Relaxed structures from a DFT study of Mn on Al's site in AlAs (F-43m)

They can include metastable forms and reference structures, such as a clean host or a free molecule. Learned potentials proposed many of the starting structures, and made any amorphous part.

A periodic cell (Al127As128Mn, charge +1, net moment 3 μB), relaxed in HSE06:
256
Lattice="-11.3653 11.3653 11.3653 11.3653 -11.3653 11.3653 11.3653 11.3653 -11.3653" pbc="T T T"
Al 11.331 8.511 -8.51
Al 8.526 11.373 -8.514
As 7.104 7.103 -7.103
As 12.788 7.102 -7.102
As 9.942 9.951 -7.093
As 7.102 12.793 -7.097
Al 5.679 5.681 -5.681
Al 11.355 5.679 -5.679
Al 8.518 8.52 -5.674
Al 14.2 8.528 -5.676
Al 5.682 11.362 -5.68
As 7.098 4.26 -4.26
As 12.787 4.263 -4.263
As 4.26 7.103 -4.262
As 9.942 7.101 -4.258
As 7.102 9.944 -4.258
As 12.783 9.945 -4.255
As 4.263 12.785 -4.263
Al 5.679 2.836 -2.836
Al 11.363 2.841 -2.841
Al 17.055 2.84 -2.839
Al 8.52 5.678 -2.837
Al 14.207 5.681 -2.84
Al 5.679 8.523 -2.838
Al 11.364 8.52 -2.836
Al 2.841 11.364 -2.842
Al 8.523 11.365 -2.837
Al 5.683 14.203 -2.841
As 7.101 1.42 -1.42
As 12.788 1.421 -1.421
As 18.486 1.416 -1.414
As 4.255 4.262 -1.422
As 9.944 4.26 -1.42
As 15.632 4.259 -1.421
As 7.099 7.1 -1.421
As 12.787 7.1 -1.419
As 4.261 9.946 -1.421
As 9.943 9.942 -1.419
As 7.102 12.786 -1.419
As 4.26 15.622 -1.421
Al 5.684 0 0
Al 11.366 0 0
Al 17.051 0 0
Mn 22.685 0.002 0.002
Al 8.524 2.84 0
Al 14.208 2.839 -0.001
Al 2.839 2.859 0.036
Al 0 5.696 0.004
Al 5.68 5.684 0.009
Al 11.366 5.679 0
Al 2.841 8.529 0.001
Al 8.522 8.522 0.002
Al -0.001 11.365 0
Al 5.682 11.365 0
Al 2.841 14.201 -0.001
Al 5.681 17.045 -0.009
Al 2.842 19.869 -0.037
As 7.101 -1.42 1.42
As 12.788 -1.421 1.421
As 18.486 -1.414 1.416
As 4.267 1.424 1.424
As 9.943 1.417 1.417
As 15.631 1.419 1.419
As 1.414 4.279 1.436
As 7.102 4.261 1.419
As 12.787 4.258 1.417
As -1.423 7.109 1.423
As 4.26 7.108 1.422
As 9.944 7.1 1.418
As 1.42 9.946 1.422
As 7.102 9.945 1.419
As 12.785 9.943 1.419
As -1.422 12.784 1.423
As 4.261 12.784 1.421
As 1.418 15.62 1.421
As 4.257 18.466 1.422
As -1.4 1.475 1.477
Al 5.679 -2.836 2.836
Al 11.363 -2.841 2.841
Al 17.055 -2.839 2.84
Al 8.524 0 2.841
Al 14.208 -0.001 2.84
Al 5.687 2.849 2.849
Al 11.367 2.834 2.834
Al 17.047 2.841 2.841
Al -2.842 5.693 2.847
Al 8.525 5.681 2.839
Al 14.208 5.677 2.835
Al 0 8.529 2.845
Al 5.683 8.527 2.841
Al 11.365 8.52 2.836
Al -2.843 11.363 2.843
Al 2.841 11.366 2.843
Al 8.523 11.366 2.837
Al -0.001 14.201 2.845
Al 5.679 14.207 2.838
Al -2.847 17.039 2.846
Al 2.835 17.042 2.837
Al 2.84 0.036 2.86
Al -0.005 2.891 2.892
Al 2.845 5.697 2.853
As 9.942 4.249 4.249
As 7.098 -4.26 4.26
As 12.787 -4.263 4.263
As 4.255 -1.422 4.263
As 9.944 -1.42 4.26
As 15.632 -1.421 4.259
As 1.414 1.436 4.28
As 7.102 1.419 4.261
As 12.787 1.417 4.258
As -1.429 4.297 4.297
As 4.261 4.265 4.266
As 15.627 4.261 4.261
As -4.265 7.109 4.265
As 1.42 7.112 4.269
As 7.1 7.101 4.257
As 12.785 7.096 4.252
As -1.421 9.947 4.265
As 4.264 9.945 4.264
As 9.943 9.942 4.255
As -4.265 12.786 4.264
As 1.422 12.785 4.265
As 7.102 12.786 4.258
As -1.423 15.623 4.264
As 4.261 15.627 4.262
Al 5.679 -5.681 5.681
Al 11.355 -5.679 5.679
Al 8.52 -2.837 5.678
Al 14.207 -2.84 5.681
Al 0 0.004 5.696
Al 5.68 0.009 5.685
Al 11.366 0 5.68
Al -2.842 2.847 5.693
Al 8.525 2.839 5.681
Al 14.208 2.835 5.678
Al 2.845 2.853 5.697
Al -5.681 5.68 5.68
Al 0.003 5.705 5.705
Al 5.684 5.685 5.685
Al 11.369 5.661 5.661
Al -2.84 8.526 5.684
Al 2.843 8.53 5.688
Al 8.524 8.519 5.673
Al 14.211 8.512 5.667
Al 0 11.365 5.686
Al 5.683 11.369 5.681
Al 11.366 11.361 5.668
Al -2.845 14.202 5.687
Al 2.841 14.205 5.684
As 7.104 -7.103 7.103
As 12.788 -7.102 7.102
As 4.26 -4.262 7.103
As 9.942 -4.258 7.102
As 7.099 -1.421 7.1
As 12.787 -1.419 7.1
As -1.423 1.423 7.11
As 4.26 1.422 7.108
As 9.944 1.418 7.101
As -4.265 4.265 7.109
As 1.42 4.269 7.112
As 7.1 4.257 7.101
As 12.785 4.253 7.096
As -1.423 7.117 7.117
As 4.263 7.105 7.105
As 9.937 7.069 7.069
As 15.626 7.1 7.1
As -4.263 9.946 7.104
As 1.422 9.948 7.107
As 7.105 9.938 7.099
As 12.781 9.929 7.083
As -1.421 12.786 7.105
As 4.267 12.786 7.107
As 9.943 12.781 7.092
Al 11.331 -8.51 8.51
Al 8.518 -5.674 8.52
Al 14.2 -5.677 8.528
Al 5.679 -2.838 8.523
Al 11.364 -2.836 8.521
Al 2.841 0.001 8.529
Al 8.522 0.002 8.522
Al 0 2.845 8.529
Al 5.683 2.841 8.527
Al 11.365 2.836 8.521
Al -2.84 5.684 8.526
Al 2.843 5.688 8.53
Al 8.524 5.673 8.519
Al 14.211 5.667 8.512
Al -5.678 8.516 8.516
Al 0.002 8.532 8.532
Al 5.682 8.525 8.525
Al 11.366 8.473 8.473
Al -2.841 11.365 8.525
Al 2.843 11.366 8.526
Al 8.528 11.363 8.516
As 7.102 -4.259 9.944
As 12.783 -4.255 9.945
As 4.261 -1.421 9.946
As 9.943 -1.419 9.942
As 1.42 1.422 9.946
As 7.103 1.419 9.945
As 12.785 1.419 9.943
As -1.421 4.265 9.947
As 4.264 4.264 9.946
As 9.943 4.256 9.942
As -4.263 7.104 9.946
As 1.422 7.107 9.948
As 7.106 7.1 9.938
As 12.781 7.084 9.929
As -7.098 9.94 9.94
As -1.422 9.948 9.948
As 4.265 9.946 9.946
As 9.969 9.889 9.888
As -9.907 12.816 9.908
As 9.942 -7.093 9.951
Al 8.526 -8.515 11.373
Al 5.682 -5.68 11.362
Al 2.841 -2.843 11.364
Al 8.523 -2.837 11.365
Al -0.001 0 11.365
Al 5.682 0 11.365
Al -2.843 2.843 11.363
Al 2.842 2.843 11.366
Al 8.523 2.837 11.366
Al 0 5.686 11.365
Al 5.684 5.681 11.369
Al 11.366 5.669 11.361
Al -2.841 8.525 11.365
Al 2.843 8.526 11.366
Al 8.528 8.517 11.363
As 7.103 -7.097 12.793
As 4.263 -4.263 12.785
As 7.103 -1.419 12.785
As -1.423 1.423 12.784
As 4.261 1.421 12.784
As -4.266 4.264 12.786
As 1.422 4.265 12.784
As 7.102 4.258 12.786
As -1.421 7.105 12.786
As 4.267 7.107 12.786
As 9.943 7.092 12.781
As -9.907 9.909 12.817
Al 5.683 -2.841 14.203
Al 2.841 -0.001 14.201
Al -0.002 2.845 14.201
Al 5.679 2.838 14.207
Al -2.845 5.687 14.202
Al 2.842 5.684 14.205
As 4.26 -1.422 15.621
As 1.418 1.421 15.62
As -1.423 4.264 15.623
As 4.261 4.262 15.627
Al 5.682 -0.009 17.044
Al -2.847 2.846 17.039
Al 2.835 2.837 17.041
As 4.258 1.422 18.465
Al 2.843 -0.037 19.868

A periodic cell (Al127As128Mn, net moment 4 μB), relaxed in HSE06:
256
Lattice="-11.3653 11.3653 11.3653 11.3653 -11.3653 11.3653 11.3653 11.3653 -11.3653" pbc="T T T"
Al 11.322 8.519 -8.518
As 7.102 7.103 -7.103
As 12.782 7.108 -7.107
As 9.929 9.952 -7.095
As 7.08 12.79 -7.08
Al 5.682 5.683 -5.683
Al 11.359 5.683 -5.682
Al 8.517 8.523 -5.677
Al 5.669 11.364 -5.67
As 7.107 4.265 -4.265
As 12.787 4.264 -4.264
As 4.263 7.106 -4.263
As 9.944 7.105 -4.26
As 7.099 9.946 -4.258
As 4.253 12.786 -4.253
Al 5.685 2.845 -2.846
Al 11.365 2.842 -2.842
Al 17.058 2.834 -2.834
Al 2.845 5.685 -2.842
Al 8.525 5.683 -2.84
Al 14.208 5.682 -2.841
Al 5.682 8.524 -2.839
Al 11.366 8.523 -2.839
Al 2.836 11.363 -2.836
Al 8.523 11.366 -2.841
Al 5.681 14.206 -2.84
As 1.494 1.433 -1.434
As 7.103 1.423 -1.423
As 12.787 1.422 -1.422
As 18.484 1.411 -1.411
As 4.284 4.285 -1.424
As 9.945 4.262 -1.42
As 15.631 4.259 -1.422
As 1.42 7.102 -1.42
As 7.112 7.112 -1.421
As 12.787 7.102 -1.42
As 4.26 9.944 -1.418
As 9.947 9.947 -1.42
As 1.418 12.786 -1.418
As 7.102 12.786 -1.419
As 4.26 15.626 -1.42
Al 5.683 0.002 -0.002
Al 11.366 0 0
Al 17.051 -0.003 0.004
Al 8.524 2.841 0
Al 14.208 2.841 0
Al 2.858 2.865 -0.018
Al 0.003 5.678 0.004
Al 5.694 5.696 0.001
Al 11.366 5.682 0.001
Al 2.84 8.522 0
Al 8.528 8.528 0.002
Al -0.001 11.364 0
Al 5.682 11.364 0.001
Al 2.841 14.205 0.001
As 7.104 -1.419 1.419
As 12.786 -1.421 1.421
As 18.471 -1.423 1.423
As 4.269 1.435 1.413
As 9.944 1.418 1.419
As 15.628 1.42 1.421
As 1.422 4.259 1.423
As 7.107 4.265 1.42
As 12.787 4.261 1.42
As -1.421 7.101 1.421
As 4.262 7.104 1.422
As 9.946 7.104 1.421
As 1.42 9.943 1.421
As 7.104 9.946 1.422
As -1.419 12.786 1.418
As 4.263 12.786 1.423
As 1.418 15.626 1.419
As 1.463 -1.463 1.467
As -1.434 1.433 1.496
Al 5.681 -2.836 2.836
Al 11.366 -2.841 2.842
Al 17.047 -2.84 2.84
Al 2.846 0.043 2.847
Al 8.525 -0.001 2.842
Al 14.208 0 2.841
Al 5.687 2.847 2.842
Al 11.366 2.836 2.837
Al 17.045 2.842 2.845
Al -2.843 5.685 2.845
Al 2.839 5.682 2.84
Al 8.526 5.683 2.841
Al 14.206 5.683 2.841
Al 0 8.522 2.841
Al 5.682 8.524 2.841
Al 11.365 8.524 2.843
Al -2.837 11.363 2.837
Al 2.841 11.364 2.842
Al 8.524 11.365 2.844
Al 0 14.205 2.842
Al 5.683 14.206 2.843
Al 2.835 17.049 2.836
Al 19.864 0.017 2.86
Al -0.018 2.865 2.859
As 7.099 -4.261 4.261
As 12.785 -4.263 4.263
As 4.257 -1.418 4.258
As 9.944 -1.423 4.263
As 15.625 -1.422 4.263
As 1.413 1.435 4.271
As 7.104 1.42 4.261
As 12.786 1.418 4.261
As -1.425 4.284 4.285
As 4.261 4.263 4.262
As 9.944 4.253 4.254
As 15.624 4.263 4.264
As -4.264 7.106 4.264
As 1.421 7.104 4.263
As 7.101 7.102 4.259
As 12.786 7.102 4.261
As -1.419 9.944 4.261
As 4.262 9.945 4.263
As 9.944 9.945 4.263
As -4.253 12.786 4.253
As 1.422 12.786 4.263
As 7.105 12.787 4.267
As -1.421 15.626 4.261
As 4.26 15.631 4.261
Al 5.684 -5.684 5.684
Al 11.365 -5.684 5.684
Al 2.835 -2.836 5.682
Al 8.524 -2.843 5.684
Al 14.205 -2.841 5.682
Al -0.002 0.002 5.684
Al 5.682 0.006 5.683
Al 11.366 -0.001 5.683
Al -2.846 2.845 5.686
Al 2.842 2.847 5.688
Al 8.524 2.84 5.682
Al 14.205 2.839 5.683
Al -5.684 5.683 5.683
Al 0 5.696 5.695
Al 5.682 5.683 5.682
Al 11.365 5.67 5.67
Al -2.839 8.524 5.682
Al 2.841 8.524 5.682
Al 8.522 8.52 5.68
Al -5.671 11.364 5.669
Al 0.001 11.364 5.683
Al 5.683 11.365 5.684
Al -2.84 14.206 5.682
Al 2.843 14.206 5.684
As 7.107 -7.107 7.107
As 12.79 -7.103 7.103
As 4.26 -4.261 7.1
As 9.943 -4.267 7.106
As 1.419 -1.419 7.105
As 7.101 -1.422 7.101
As 12.784 -1.422 7.105
As -1.423 1.423 7.104
As 4.26 1.42 7.105
As 9.944 1.419 7.103
As -4.265 4.265 7.108
As 1.419 4.265 7.108
As 7.1 4.257 7.101
As 12.784 4.258 7.1
As -7.104 7.103 7.102
As -1.421 7.112 7.112
As 4.259 7.102 7.102
As 9.94 7.081 7.081
As -4.259 9.946 7.1
As 1.422 9.946 7.104
As 7.102 9.94 7.103
As -7.081 12.79 7.08
As -1.42 12.786 7.103
As 4.266 12.787 7.106
Al 11.388 -8.537 8.536
Al 8.531 -5.694 8.532
Al 5.683 -2.844 8.524
Al 11.365 -2.844 8.525
Al 2.841 -0.001 8.526
Al 8.523 0 8.524
Al -0.001 2.841 8.525
Al 5.682 2.84 8.525
Al 11.364 2.841 8.524
Al -2.841 5.683 8.526
Al 2.84 5.683 8.527
Al 8.519 5.68 8.52
Al 14.207 5.678 8.518
Al -5.678 8.523 8.518
Al 0.001 8.529 8.529
Al 5.679 8.52 8.523
Al 11.347 8.507 8.5
Al 8.536 11.342 8.536
Al -2.842 11.366 8.524
Al 2.843 11.365 8.525
As 7.106 -4.267 9.944
As 4.263 -1.423 9.945
As 9.943 -1.423 9.944
As 1.418 1.418 9.945
As 7.103 1.419 9.945
As -1.421 4.262 9.946
As 4.253 4.253 9.945
As 9.942 4.262 9.943
As -4.261 7.105 9.945
As 1.42 7.104 9.947
As 7.08 7.081 9.941
As 12.777 7.096 9.93
As -1.421 9.947 9.947
As 4.263 9.945 9.945
As 9.931 9.871 9.932
As -7.096 9.953 9.93
As 9.954 -7.12 9.954
Mn 11.344 -11.344 11.344
Al -8.521 8.521 11.323
Al 8.499 8.507 11.348
Al 8.536 -8.537 11.388
Al 5.684 -5.684 11.366
Al 2.841 -2.842 11.366
Al 8.524 -2.844 11.365
Al -0.001 0 11.367
Al 5.683 -0.001 11.366
Al -2.843 2.842 11.365
Al 2.836 2.836 11.367
Al 8.523 2.841 11.365
Al -5.684 5.683 11.359
Al 0 5.682 11.366
Al 5.669 5.67 11.366
Al 11.363 5.682 11.364
Al -2.84 8.523 11.366
Al 2.843 8.524 11.366
As 7.103 -7.103 12.791
As 4.262 -4.263 12.785
As 1.42 -1.421 12.787
As 7.104 -1.422 12.785
As -1.422 1.422 12.788
As 4.26 1.418 12.786
As -4.265 4.264 12.787
As 1.419 4.261 12.787
As 7.1 4.258 12.785
As -7.109 7.108 12.783
As -1.421 7.102 12.788
As 4.26 7.102 12.787
As 9.929 7.096 12.778
Al 5.682 -2.841 14.206
Al 2.84 0 14.208
Al -0.001 2.841 14.209
Al 5.682 2.839 14.206
Al -2.842 5.682 14.209
Al 2.84 5.683 14.206
Al 8.518 5.678 14.208
As 4.262 -1.422 15.626
As 1.42 1.42 15.629
As -1.422 4.259 15.632
As 4.263 4.264 15.624
Al 2.839 -2.84 17.048
Al 2.845 2.842 17.045
Al 0.003 -0.003 17.052
Al -2.834 2.834 17.059
As 1.422 -1.423 18.471
As -1.412 1.411 18.484
Al 2.858 0.018 19.864

A periodic cell (Al127As128Mn, net moment 4 μB), relaxed in HSE06:
256
Lattice="-11.3653 11.3653 11.3653 11.3653 -11.3653 11.3653 11.3653 11.3653 -11.3653" pbc="T T T"
As 9.947 9.949 -7.134
Al 5.683 5.683 -5.683
Al 8.529 8.53 -5.701
As 7.108 4.266 -4.264
As 12.784 4.264 -4.265
As 4.265 7.109 -4.264
As 9.945 7.109 -4.273
As 7.108 9.946 -4.273
As 4.263 12.784 -4.265
Al 5.69 2.847 -2.84
Al 11.364 2.844 -2.842
Al 17.039 2.846 -2.84
Al 2.846 5.691 -2.839
Al 8.528 5.69 -2.846
Al 14.201 5.688 -2.845
Al 5.689 8.529 -2.846
Al 11.365 8.528 -2.85
Al 2.843 11.365 -2.841
Al 8.528 11.366 -2.85
Al 5.688 14.202 -2.845
Al 2.845 17.039 -2.84
As 7.109 1.424 -1.42
As 12.784 1.423 -1.42
As 18.454 1.43 -1.414
As 1.479 1.478 -1.4
As 4.296 4.297 -1.425
As 9.946 4.268 -1.422
As 15.618 4.27 -1.422
As 1.423 7.11 -1.42
As 7.118 7.119 -1.424
As 12.782 7.11 -1.424
As 4.267 9.947 -1.422
As 9.948 9.949 -1.426
As 1.422 12.784 -1.42
As 7.109 12.783 -1.424
As 4.269 15.619 -1.422
As 1.429 18.454 -1.415
Mn -0.001 0.001 0
Al 5.691 0 0
Al 11.365 0 0
Al 17.038 0 0.001
Al 8.527 2.847 0
Al 14.202 2.847 0.001
Al 2.885 2.886 -0.002
Al -0.001 5.692 0.001
Al 5.704 5.705 0.003
Al 11.365 5.689 0
Al 2.846 8.528 0
Al 8.533 8.534 0.001
Al -0.001 11.365 0
Al 5.688 11.365 0
Al 2.846 14.202 0.001
Al -0.001 17.039 0
As 4.275 1.43 1.415
As 9.946 1.423 1.421
As 15.62 1.424 1.421
As 1.429 4.276 1.416
As 7.111 4.27 1.423
As 12.783 4.268 1.423
As 4.269 7.112 1.423
As 9.947 7.11 1.425
As 1.422 9.946 1.421
As 7.109 9.948 1.425
As 4.268 12.784 1.423
As 1.423 15.621 1.421
Al 11.364 -2.844 2.843
Al 2.847 -0.003 2.813
Al 8.527 0 2.84
Al 14.202 0 2.84
Al 19.881 0.006 2.814
Al -0.006 2.849 2.814
Al 5.691 2.846 2.841
Al 11.365 2.844 2.842
Al 17.039 2.847 2.841
Al 2.845 5.691 2.841
Al 8.528 5.688 2.846
Al 14.201 5.69 2.847
Al -0.001 8.527 2.84
Al 5.688 8.529 2.846
Al -2.845 11.365 2.842
Al 2.843 11.366 2.843
Al -0.001 14.203 2.84
Al 5.689 14.202 2.847
Al 2.846 17.04 2.84
Al 0.003 19.883 2.813
Al 11.364 8.528 2.851
Al 8.528 11.365 2.851
As 1.416 1.417 4.231
As 7.108 -4.265 4.265
As 12.784 -4.264 4.266
As 4.265 -1.421 4.252
As 9.945 -1.421 4.262
As 15.622 -1.421 4.26
As 7.107 1.421 4.26
As 12.784 1.421 4.262
As 18.463 1.422 4.253
As -1.422 4.267 4.253
As 4.263 4.264 4.257
As 9.945 4.264 4.266
As 15.621 4.266 4.265
As -4.266 7.109 4.265
As 1.42 7.108 4.26
As 7.106 7.106 4.269
As 12.784 7.109 4.274
As -1.422 9.946 4.262
As 4.263 9.946 4.266
As 9.947 9.947 4.276
As -4.264 12.785 4.266
As 1.42 12.784 4.262
As 7.109 12.785 4.274
As -1.422 15.623 4.26
As 4.265 15.622 4.265
As 1.421 18.465 4.252
Al 5.683 -5.683 5.684
Al 11.363 -5.682 5.69
Al 2.839 -2.839 5.671
Al 8.524 -2.84 5.683
Al 14.204 -2.84 5.683
Al -0.001 0 5.66
Al 5.682 0.001 5.677
Al 11.365 0 5.683
Al 17.047 -0.001 5.677
Al -2.841 2.84 5.671
Al 2.835 2.836 5.664
Al 8.525 2.84 5.683
Al 14.205 2.84 5.683
Al -5.684 5.683 5.684
Al 0 5.683 5.677
Al 5.681 5.682 5.682
Al 11.366 5.682 5.689
Al -2.841 8.525 5.683
Al 2.839 8.525 5.683
Al 8.525 8.526 5.695
Al -5.683 11.364 5.689
Al -0.001 11.365 5.683
Al 5.682 11.366 5.69
Al -2.841 14.205 5.683
Al 2.839 14.205 5.683
Al -0.002 17.048 5.677
As 7.101 -7.102 7.109
As 12.786 -7.099 7.114
As 4.258 -4.259 7.097
As 9.943 -4.258 7.106
As 1.417 -1.418 7.09
As 7.101 -1.419 7.1
As 12.785 -1.419 7.104
As -1.419 1.418 7.09
As 4.255 1.419 7.092
As 9.944 1.419 7.104
As -4.26 4.259 7.098
As 1.418 4.256 7.092
As 7.099 4.257 7.101
As 12.786 4.258 7.106
As -7.102 7.102 7.109
As -1.42 7.102 7.101
As 4.256 7.1 7.101
As 9.943 7.099 7.113
As -4.258 9.944 7.106
As 1.418 9.945 7.104
As 7.099 9.944 7.114
As -7.1 12.787 7.113
As -1.42 12.786 7.104
As 4.257 12.786 7.106
Al 8.519 -5.674 8.526
Al 5.676 -2.836 8.52
Al 11.365 -2.838 8.526
Al 2.836 0 8.515
Al 8.52 0.001 8.524
Al -0.001 2.837 8.515
Al 5.675 2.836 8.519
Al 11.364 2.838 8.526
Al -2.837 5.677 8.52
Al 2.835 5.676 8.519
Al 8.518 5.674 8.526
Al -5.674 8.519 8.525
Al 0 8.521 8.524
Al 5.673 8.519 8.526
Al -2.839 11.366 8.526
Al 2.837 11.365 8.526
Al 11.369 -8.518 8.553
Al 11.36 8.517 8.552
Al -8.517 11.37 8.552
Al 8.517 11.361 8.553
As 7.095 -4.253 9.944
As 4.255 -1.417 9.941
As 9.941 -1.419 9.946
As 1.415 1.416 9.94
As 7.096 1.419 9.943
As 4.246 4.247 9.941
As -1.418 4.256 9.941
As 9.941 4.256 9.946
As -4.254 7.096 9.944
As 1.418 7.097 9.943
As 7.068 7.069 9.94
As -1.42 9.942 9.946
As 4.255 9.942 9.946
As 9.935 -7.089 9.951
As -7.09 9.936 9.95
As 9.887 9.885 9.965
Al 8.479 -8.48 11.369
Al 5.659 -5.66 11.363
Al 2.831 -2.831 11.365
Al 8.518 -2.837 11.366
Al -0.001 0 11.366
Al 5.675 0 11.366
Al -2.832 2.832 11.365
Al 2.831 2.832 11.367
Al 8.518 2.837 11.365
Al -5.661 5.66 11.363
Al -0.001 5.676 11.366
Al 5.659 5.66 11.368
Al -8.48 8.479 11.367
Al -2.838 8.519 11.366
Al 2.836 8.519 11.365
Al 8.479 8.48 11.363
As 9.886 -9.887 12.767
As 7.068 -7.069 12.791
As 9.941 -4.255 12.786
As 4.246 -4.246 12.79
As 1.415 -1.416 12.792
As 7.096 -1.418 12.788
As -1.417 1.416 12.792
As 4.255 1.417 12.79
As 9.941 1.419 12.786
As -4.247 4.247 12.791
As 1.417 4.256 12.79
As 7.095 4.254 12.788
As -7.07 7.069 12.791
As -1.419 7.097 12.789
As 4.253 7.096 12.788
As 9.935 7.089 12.781
As -9.887 9.886 12.766
As -4.256 9.942 12.786
As 1.418 9.942 12.786
As 7.089 9.936 12.781
Al 8.518 -5.674 14.206
Al 5.675 -2.836 14.212
Al 2.836 0 14.216
Al 0 2.837 14.216
Al 5.676 2.836 14.212
Al -2.837 5.676 14.212
Al 2.836 5.677 14.212
Al 8.518 5.674 14.206
Al -5.675 8.519 14.205
Al 5.673 8.52 14.206
As 4.255 -1.419 15.639
As 1.417 1.418 15.642
As -1.42 4.256 15.639
As 4.258 4.259 15.634
As 7.101 7.102 15.623
Al 2.835 -2.836 17.067
Al -0.001 0 17.071
Al -2.836 2.836 17.068
Al 2.839 2.84 17.06
As 1.416 -1.417 18.5
As -1.417 1.417 18.5
